According to DFT-PBEsol, Si substituting for Ti at the metastable form of the coincidence interface of C54 TiSi2(001) with N-terminated TiN(111) (one antisite atom per 1.38 nm², matched at 7:19 surface cells, rotated by 4.2°, TiN strained by -3.1% and -3.6%, with a the shortest axis and c the longest) (remark: the same calculation in r2SCAN missed its lab check; an idealized interface, with no sites tried inside the TiN; the clean interface may be only metastable; the fracture surfaces are metastable; the conductor would break within itself first) has a work-of-separation change per antisite atom, Rice–Wang, TiN fracture surface (embrittling if negative) of -4.47 eV.